tin-doped monoclinic ZrO2, S.G. P21/c, 3.12% cation-site doping, 1.56% of O sites vacant and uncompensated, stress-free, one quasi-random Zr31SnO63 cell / r²SCAN+rVV10 / monoclinic angle 98.8 ° / unit-cell volume per cation site 34.95 Å^3
Nd-doped m-HfO2 (P21/c), 12.5 cat% Nd, with 3.12% compensating O vacancies, stress-free, one quasi-random Hf28Nd4O62 cell / r²SCAN+rVV10 / monoclinic angle 98.6 ° / unit-cell volume per cation site 35.41 Å^3
monoclinic (P21/c) ZrO2 with In on 3.12% of the cation sites and Ta on 3.12% of the cation sites, stress-free, one quasi-random Zr30InTaO64 cell / r²SCAN+rVV10 / monoclinic angle 99.1 ° / unit-cell volume per cation site 34.95 Å^3
Sr-doped m-Hf0.5Zr0.5O2 (P21/c), 6.25 cat% Sr, with 3.12% compensating O vacancies, stress-free, one quasi-random Hf15Zr15Sr2O62 cell / r²SCAN+rVV10 / monoclinic angle 98.7 ° / unit-cell volume per cation site 35.04 Å^3
Ti-substituted ZrO2 (monoclinic, P21/c) with a Ti cation fraction of 18.8%, stress-free, one quasi-random Zr26Ti6O64 cell / r²SCAN+rVV10 / monoclinic angle 99.2 ° / unit-cell volume per cation site 34.12 Å^3
monoclinic (P21/c) Hf0.5Zr0.5O2 with Sn on 6.25% of the cation sites, clamped to the polar phase's (001) plane at -2% biaxial strain, in its own lowest orientation, one quasi-random Hf15Zr15Sn2O64 cell / r²SCAN+rVV10 / monoclinic angle 97.8 ° / unit-cell volume per cation site 33.67 Å^3 / mean in-plane stress (tensile positive) -9.3 GPa
monoclinic (P21/c) ZrO2 with Se on 6.25% of the anion sites, stress-free, Zr32O60Se4 cell / r²SCAN+rVV10 / monoclinic angle 98.8 ° / unit-cell volume per cation site 36.12 Å^3
germanium-doped monoclinic Hf0.5Zr0.5O2, S.G. P21/c, 6.25% cation-site doping, 3.12% of O sites vacant and uncompensated, stress-free, one quasi-random Hf15Zr15Ge2O62 cell / r²SCAN+rVV10 / monoclinic angle 98.7 ° / unit-cell volume per cation site 34.77 Å^3